DFT results

* trigonal Hf2CN (10-10) surface (space group P-3m1), film 10.9 angstroms in thickness: DFT-r2SCAN electronic density of states near the Fermi level (within about 0.2 eV) 0.449 states/eV per atom
* AgSc, (110) thin film, about 7 Å thick, with magnesium in place of the outermost scandium: DFT-PBE electronic density of states near the Fermi level (within about 0.2 eV) 0.661 states/eV per atom